{"formula": "Hf₈CN₅", "sg": "Cm", "case": "neutral O interstitial, 28-atom cell, from the pure elements", "xc": "LDA", "remark": "doubtful: it includes the strain energy of another functional's geometry", "ΔEf [eV]": -5.8}
{"formula": "Mg₂Cd₂S₃Se", "sg": "Cmmm", "case": "neutral missing Se atom, 32-atom cell, from the pure elements", "xc": "HSE", "remark": "doubtful: it includes the strain energy of another functional's geometry", "ΔEf [eV]": 2.8}
{"formula": "Au", "sg": "Im-3m", "case": "Be substituting for Au, 1 in 32", "xc": "GGA-PBEsol", "electronic density of states near the Fermi level (within about 0.4 eV) [states/eV per atom]": 0.286}
{"formula": "Mg₄Bi₃", "sg": "I4̄3d", "xc": "BEEF-vdW", "enthalpy of formation [eV per atom]": -0.1}
{"formula": "Pd₆Cu₅Ge", "case": "slab cut parallel to the (010) plane, about 13 Å thick (on the ordered crystal's own axes), with Ag for the outermost Cu", "xc": "r²SCAN", "workfunction [eV]": 4.6}
{"formula": "Y₂ScRh₃(100) slab", "sg": "Cmmm", "case": "9.4 Å film", "xc": "GGA-PBEsol", "remark": "doubtful", "electronic density of states near the Fermi level (within about 0.2 eV) [states/eV per atom]": 0.631}
{"formula": "Ti₂Co₇", "case": "slab cut parallel to the (001) plane, about 12 Å thick", "xc": "GGA-PBEsol", "lattice constant a [angstrom]": 4.385, "b lattice parameter [angstrom]": 8.113, "mean nearest-neighbour (NN) spacing [angstrom]": 2.345, "thickness between the outermost atoms [angstrom]": 9.790}
{"formula": "CdHg₂SeO₆(001) slab", "sg": "P1̄", "case": "13.9 Å film", "xc": "HSEsol", "calculated bandgap energy [eV]": 2.7}
{"formula": "Ag₄BiSb", "sg": "F4̄3m", "case": "neutral missing Ag atom, 24-atom cell", "xc": "r²SCAN", "electronic density of states near the Fermi level (within about 0.4 eV) [states/eV per atom]": 0.388}
{"formula": "Sc₂TeSe", "sg": "P6̄m2", "xc": "MS-PBEl", "electronic density of states near the Fermi level (within about 0.4 eV) [states/eV per atom]": 0.681}
{"formula": "ZrNiSi", "sg": "Imm2", "case": "Nb substitutional on Zr (site 1 of 2), 1 in 8", "xc": "TM", "electronic density of states near the Fermi level (within about 0.4 eV) [states/eV per atom]": 0.567}
{"formula": "InGa₅Al₂As₈", "sg": "R3m", "case": "neutral antisite In on the Ga sublattice (site 3 of 5), 48-atom cell", "xc": "GGA-PBEsol", "calculated energy of the lowest unoccupied state relative to the highest occupied state [eV]": 0.169}